Q: What does r2SCAN give for ZrCoBi (space group F-43m) (-1% uniaxial strain along [001])?
A: The elastic strain energy is 1.527 meV per atom and the axial stress under uniaxial loading (tensile positive) is -2.423 GPa.

Task: estimate the PBEsol result for monoclinic HfGeSi$_{4}$O$_{12}$ (space group No. 5).
Answer: atomic volume 14.1 Å^3/atom

Q: What does PBE0@PBE give for trigonal W$_{4}$SSe$_{7}$ (space group No. 156) (biaxial ε$_{∥}$ = -1.2%, (0001) plane)?
A: The calculated band gap is 1.82 eV.

Q: What does r2SCAN give for a sheet of TiPbSe2Te2 (remark: doubtful)?
A: The work function Φ is 5.42 eV.

Task: estimate the SevenNet-0 (machine-learned potential) result for orthorhombic HfGeO$_{4}$ (space group No. 65) (remark: without LO-TO splitting).
Answer: maximum zone-center phonon frequency (no LO-TO splitting) 767 cm⁻¹

Task: estimate the PET-OMAD-S (machine-learned potential) result for tetragonal SnSi$_{4}$C$_{5}$ (space group No. 119) (biaxial ε$_{∥}$ = -3%, (100) plane).
Answer: atomic volume 10.8 Å^3/atom

Q: What does MACE-MPA-0 (machine-learned potential) give for trigonal TaGeC$_{2}$ (space group No. 156) (ordered P3m1 structure with 12% unlike-atom pairs)?
A: The ΔE vs. P63mc order is -83.34 meV per atom.

Q: What does PBE+U give for lead manganese tungstate (Pb2MnWO6) (space group R-3m)?
A: The total magnetic moment per atom is 0.00 μB per atom.